Simulation summary

## Al3Sc2In2N7 (I4/mmm), +0.75% biaxial strain in the (001) plane
r2SCAN meta-GGA results
perpendicular strain ε⊥ along the (001) normal: -0.589 %

## Pu3Al (P4mm), +3.6% biaxial strain in the (001) plane
GAM results
net magnetic moment μ: 0.00 μB/atom

## Mg2GeSn3O6 (Cm)
revTPSS results
remark: doubtful: it includes the strain energy of another functional's geometry
formation energy per atom: -1.64 eV atom⁻¹

## AgLiSc2S4 (No. 46)
r2SCAN meta-GGA results
directionally averaged hole effective mass (harmonic mean): 0.702 m_0

## Hg2Zn2SSe3 (No. 160)
Stillinger-Weber (force field) results
cell volume per atom: 24.6 Å³/atom

## LaSrN (No. 129)
SG4 results
formation energy per atom: -0.73 eV atom⁻¹

## KCsTeSe (No. 156)
sX-LDA results
cell volume per atom: 40.7 Å³/atom

## Ba4BiI5 (Immm), +3.38% shear strain between [010] and [001]
HSE06 hybrid DFT results
theoretical min. direct gap: 1.881 eV

## NaGeP (No. 186)
r2SCAN meta-GGA results
cell volume per atom: 21.5 Å³/atom

## Cd5ZnSe5Te (Pmm2)
SevenNet-l3i5 (machine-learned potential) results
formation energy per atom: -0.60 eV atom⁻¹

## Fe3RhTa4 (No. 123)
HSE06 hybrid DFT results
remark: doubtful
cell volume per atom: 15.2 Å³/atom

## NbTl2O3F (No. 107), -0.5% uniaxial strain along [100]
DFT (PBEsol) results
remark: doubtful
CBM effective mass: 0.44 m_0